compound; space group; theory; result
C₂₀H₈F₁₂N₂O₈Ru₂; #2; r²SCAN+rVV10; "electron density of states mass 6.0 m_e; effective density of conduction states at 300 K 3.7e+20 per cm³; distance to the next conduction band of its spin 0.19 eV; hole density of states mass 16 m_e; effective density of valence states at 300 K 1.6e+21 per cm³; distance to the next valence band of its spin 0.46 eV"
YCo₂Sn₂; #11; r2SCAN; "nearest neighbours (Co–Sn) 2.46 Å; nearest neighbours (Y–Co) 3.11 Å"